compound	theory	remark	energy of the interstitial C above the most stable state of C there [eV]
C diffusion along the Σ9 (111)/(-1-15)[1-10] asymmetric tilt grain boundary in fcc Cu	r²SCAN	this method missed its lab check; metastable, as the host can rebuild around the defect	0.00